## zinc-blende GaN (No. 216), (110)-oriented surface, film thickness 7.9 Å
MS2 results
remark: doubtful: it includes the strain energy of another functional's geometry
surface energy: 2.09 J m-2